First-principles data

The reaction N-H* + NiCp2 → N-Ni(C5H5)* + CpH (first ligand exchange) on beta-Si$_3$N$_4$ (0001) surface, 6.0 NH$_2$/nm² + 6.0 NH/nm² (A = 1.50 nm² per surface cell) was studied in rev-vdW-DF2//r²SCAN+rVV10 (remark: not checked against measurements; a second program differs on some of this step's energies), where its reaction energy ΔE, separated reactants → separated products equals 0.89 eV, its E(adsorbed products) − E(separated reactants), before desorption equals 0.57 eV and its E$_{des}$ (product) equals 0.32 eV.

Within r²SCAN+rVV10, the reaction Zr-O + H2 → Zr-H + H-O of one molecule with one Zr-O bond in amorphous-phase Zr$_2$Al$_2$O$_7$ (representative Zr–O bond of 2.21 Å, attacked Zr 7-coordinated by O, leaving O bonded to 2 Al and 1 Zr at 97° and 139° to the bond, transition state) (remark: a learned potential made the glass; the attacked bond doesn't fully break; a higher saddle may lie on the way) is found to have a net charge on the attacked Zr by Bader partitioning of 2.56 e, a Bader charge on the leaving O atom of -1.51 e, a net Bader charge on the reacting molecule's attacking H of -0.48 e and a Bader charge on the transferred H atom of 0.48 e.

Within r²SCAN+rVV10, the reaction Cl* + H* → HCl(g) (recombinative desorption) at two top atoms that face each other across a trough (In-Cl and N-H) on InN (10$\bar{1}$0) surface, otherwise clean (A = 1.61 nm² per surface cell) (remark: not checked against measurements) is found to have a ΔE to the non-interacting products (reaction energy) of 3.14 eV.

Within HISS + transition-state theory with r²SCAN prefactors, H at an interstitial site in amorphous In-Ga-Zn oxide (In:Ga:Zn = 2:1:2 at. ratio) (site-averaged) (remark: a learned potential made the glass; not checked against measurements) is found to have a log10 k$_{hop}$(100 °C) in s⁻¹, minimum-E$_a$ H⁺ transfer to a neighbouring O, defect charge +1 of 2.1.

A W-for-In substitution (W$_{In}$) in ordered In$_{0.5}$Al$_{0.5}$P in No. 115 (best-case growth conditions for incorporation, μ_W = -0.09 eV and μ_In = 0 eV with the elemental standard states as zero) was studied in r²SCAN with HSE06 band edges (remark: an unsure finite-size correction; not checked against measurements), where its defect formation energy ΔH$_D$,q (q = -3, E$_F$ = E$_V$) equals 10.46 eV.

substitutional S at the Ti site 4.6 Å below the Si/Ti-terminated C54-TiSi$_2$(131) surface (indexed with a < b < c, S off-site after relaxation) was studied in rev-vdW-DF2 (remark: this method missed its lab check on pure metals), where its substitution energy of S for Ti (S referenced to gas-phase H$_2$S minus H$_2$, Ti to solid Ti) equals 3.32 eV.

the reaction cyclo[C(CH3)(SiCl2)CHCHCHCH]* → (MeCp)* + SiCl2* on Si-terminated HfSi(210) (axes b < c < a) was studied in r²SCAN+rVV10//rev-vdW-DF2 (remark: not checked against measurements), where its reaction energy relative to isolated adsorbed species, without coadsorbate interactions equals -0.52 eV.

Within harmonic transition-state theory on optB88-vdW//rev-vdW-DF2, the reaction cyclo[CH(SiI2)CHCHCHCH]* → (Cp)* + SiI2* on Sc/Si-terminated ScSi(010) (axes c < a < b) (remark: the same calculation in rev-vdW-DF2 missed its lab check on barriers; a reactant or product has no intact minimum; further bonds break past the saddle) is found to have a 200 °C forward rate constant, log10(k/s⁻¹) of 7.5, a 300 °C forward rate constant, log10(k/s⁻¹) of 8.5 and a 400 °C forward rate constant, log10(k/s⁻¹) of 9.3.

A Ga atom (bonded to 5 O; 3.69 Å from the defect) at interstitial H (charge -1; as H on metal; nearest metals Zn at 1.7 Å, Zn at 1.7 Å, Ga at 3.1 Å, Ga at 3.2 Å and Ga at 3.4 Å) in amorphous gallium-zinc oxide (1:1 Ga:Zn) was studied in r2SCAN meta-GGA (remark: such values missed their lab check; a learned potential made the glass; usually not the lowest form at this charge), where its ⁷¹Ga quadrupole coupling C_Q (eQV_zz/h) equals -19.2 MHz and its asymmetry parameter η of the electric field gradient tensor equals 0.80.

Within r2SCAN meta-GGA, a Ga atom (bonded to 4 O; 2.48 Å from the defect) at interstitial H (charge -1; as a hydroxyl; nearest metals Ga at 2.5 Å, Ga at 2.5 Å, In at 2.6 Å, In at 2.7 Å and In at 2.8 Å) in amorphous InGaZnO_x (In/Ga/Zn molar ratio 4/1/1) (remark: such values missed their lab check; a learned potential made the glass; the structure isn't a minimum in HSE06; metals trap two of the electrons, and in HSE06 such forms are almost never as stable as charge +1) is found to have a ⁷¹Ga quadrupole coupling C_Q (eQV_zz/h) of 24.1 MHz and an asymmetry parameter η of the electric field gradient tensor of 0.51.

Within r²SCAN+rVV10, (0001)-oriented wurtzite Al$_{0.75}$Y$_{0.25}$N between short-circuited nitrogen-terminated ZrN(111) electrodes (film thickness 8 cation layers, ordered zigzag chains of the minor cation, B1-ZrN constrained to the film's in-plane lattice, one domain) (remark: not checked against measurements; an electrode reconstructed; an interface reacted) is found to have a film-center-to-bulk ratio of out-of-plane polarization of 97 %.

wurtzite-type AlN with calcium substituted on 16.7% and titanium on 16.7% of the cation sites ((0001) film, ε$_{xx}$ = ε$_{yy}$ = +2%, single SQS cell (Al$_{32}$Ca$_8$Ti$_8$N$_{48}$), lowest unconstrained switching pathway found, 48 f.u. switched) was studied in DFT (PBEsol) (remark: not checked against measurements), where its switching barrier E$_b$ equals 40.6 meV per formula unit.

the cleavage of the W–O bond by aqueous HF$_2$⁻ in the WO$_2$(OH)-OWO$_2$OH cluster model of WO$_3$ (microsolvated by 4 extra waters, 1 mol/L etchant, metal binds the entering ligand first) was studied in PBE0-D3(BJ)/SMD//B3LYP-D4 (remark: this method missed its lab check; the metal has fewer neighbors than in many solids, so may react far more easily than its film; the metal may hold too few waters; ωB97M-V's barriers on metals are below measured ones; forms with a further bridge, which can be much lower, were left out), where its activation free energy at 25 °C (largest rise from the reactants or any earlier minimum) equals 43.7 kJ mol⁻¹ and its log₁₀(k$_{TST}$/s⁻¹) per bond (25 °C, [etchant] = 1 M) equals 5.1.

Within r2SCAN meta-GGA, an O atom (bonded to 2 In and 1 Ga; 3.80 Å from the defect) at interstitial H (charge +1; as a hydroxyl; nearest metals Ga at 2.3 Å, Ga at 2.6 Å, In at 2.7 Å, Zn at 3.0 Å and Ga at 3.2 Å) in amorphous InGaZnO_x (In/Ga/Zn molar ratio 1/4/1) (remark: such values missed their lab check; a learned potential made the glass) is found to have a ¹⁷O NMR quadrupolar coupling parameter C_Q of 5.76 MHz and an asymmetry parameter η of the electric field gradient tensor of 0.19.

W diffusing by the vacancy mechanism in RuSi in No. 221 (substituting for Si, as a complex with a vacant Si site) was studied in RPBE on r²SCAN geometries (remark: not checked against measurements; may not be converged with the cell's size), where its solute–vacancy binding energy (positive = attractive) equals 0.49 eV.

Within HSE06 ΔSCF on r²SCAN+rVV10 geometries, an N atom (bonded to 2 C, and to Ge of the surface) of intact adsorbed pyridine on (2×1)-reconstructed Si$_{0.5}$Ge$_{0.5}$(100) with each dimer atom capped by a single Cl (adsorption density 0.82 nm⁻²) (remark: not checked against measurements; one random arrangement of the alloy; a bond of the surface opens; less sure, as electrons probably drifted into a level that the hole pulls down) is found to have a N 1s chemical shift relative to N bonded to 2 C in gas-phase C5H5N of 1.79 eV.

the reaction NiCp(NO)* → Ni(cyclo[CCHCHCHCH])(NO)* + H* on Si-terminated NiSi2(111) precovered with 7.8 H per nm² (1.15 nm² cell) was studied in optB88-vdW//rev-vdW-DF2 (remark: the same calculation in rev-vdW-DF2 missed its lab check on clean surfaces' barriers; the layer rearranges into a higher form than its reference, and a lower one may exist; the surface itself rearranges), where its E$_{TS}$ − E$_{IS}$, with the adsorbed reactant as initial state equals 1.56 eV.

Within ωB97M-V/SMD//B3LYP-D4, the second intermediate in the aqueous cleavage of the Si-Si bond of SiHF-Si on an edge of a ten-atom cage cut from silicon and capped with H, as on a (100) face (a cluster model of silicon) by HF2⁻ with NH4⁺ (3 further explicit waters, etchant at 1 mol/L, its parts already together, associative path; at this point: with the bond broken and a new group on the center) is found to have an IAO partial charge of the central Si of 1.36 e and a partial charge on the leaving silicon from intrinsic atomic orbital analysis of -0.40 e.

Within r²SCAN ΔSCF, an In atom (with a share of the trapped electrons; neighbours O at 2.10, 2.24, 2.25 and 2.33 Å; nearest metal Zn at 2.58 Å; 2.61 Å from the defect) at interstitial H (charge -1; as a hydroxyl; nearest metals In at 2.5 Å, In at 2.6 Å, In at 2.6 Å, Ga at 2.7 Å and Zn at 3.0 Å) in amorphous InGaZnO_x (In/Ga/Zn molar ratio 5/1/3) (remark: not checked against measurements; a learned potential made the glass; it may ionize in a larger cell; metals trap two of the electrons, and in HSE06 such forms are almost never as stable as charge +1; without the cell's charged background, about 0.2 eV higher per unit of positive charge) is found to have a ΔE$_B$(In 3d) with respect to the pristine-film In average of -0.33 eV.

Al–P oxidation by H$_2$O$_2$(aq) in AlP modeled as the Al(OH)$_2$(H$_2$O)-PH$_2$ cluster (multistep oxidation in 1 M etchant with 3 extra explicit solvent waters) was studied in DLPNO-CCSD(T)/CBS//B3LYP-D4 plus ωB97M-V/SMD solvation (remark: this method missed its lab check; the change with temperature is unreliable; B3LYP-D4 and ωB97M-V disagree, so the saddle may be misplaced; the metal has fewer neighbors than in many solids, so may react far more easily than its film; the metal may hold too few waters; ωB97M-V's barriers on metals are below measured ones), where its log₁₀(k$_{TST}$/s⁻¹) per bond (80 °C, [etchant] = 1 M) equals 3.8.

Within rev-vdW-DF2, the dissociation of TaF$_5$* into TaF$_4$* and F* on the Si-terminated TaSi$_2$(10$\bar{1}$2) surface precovered with 15.7 Si atoms/nm² (in-plane cell area 1.53 nm²) (remark: this method missed its lab check on clean surfaces' barriers; the layer has a lower arrangement that the search missed; the surface itself rearranges; the layer is metastable) is found to have a transition-state level on the energy profile, with the gas-phase reactant as zero of -0.86 eV and a ΔΔE_TS (covered − clean, each vs. gas phase) of -0.55 eV.

Within r2SCAN meta-GGA, the N-Mg pair (N$_{O}$–Mg$_{In}$) in bixbyite In$_2$O$_3$ in No. 206 (most favourable atomic arrangement for each defect charge) (remark: the pair may not be bound; the supercell may bias an open shell's anisotropy; not checked against measurements) is found to have a lowest principal value of the elastic dipole tensor for q = -1, E$_F$ = E$_{VBM}$ (positive = expansive) of -2.0 eV, a P$_2$ (principal elastic dipole components ordered P$_1$ ≤ P$_2$ ≤ P$_3$, positive = expansive), q = -1, E$_F$ = E$_{VBM}$ of -1.8 eV and a largest principal value of the elastic dipole tensor in charge state -1 with the Fermi level at the VBM (positive for lattice expansion) of -0.4 eV.

An ordered monolayer of the phosphonic acid C12H27O3P (R-PO(OH)2 → RPO3H* + H*, R = dodecyl, H* on a surface anion) on unfunctionalized GaN(10$\bar{1}$0) was studied in BEEF-vdW on rev-vdW-DF2 geometries (remark: this kind of calculation missed its lab check; at one density or more, protons moved, so the layer isn't quite the equation's product), where its most favourable monolayer density in terms of energy per molecule (of 2.43, 3.04 and 4.06) equals 3.04 molecules/nm².

cyclo-[CH$_2$CH$_2$CH$_2$CH$_2$CH$_2$] on Si-terminated Mo$_5$Si$_3$(110) was studied in RPBE//rev-vdW-DF2 (remark: the same calculation in rev-vdW-DF2 missed its lab check), where its adsorption energy ΔE$_{ads}$ (exothermic negative) equals 0.26 eV and its formation energy relative to CH$_4$(g) and H$_2$(g) equals 4.36 eV.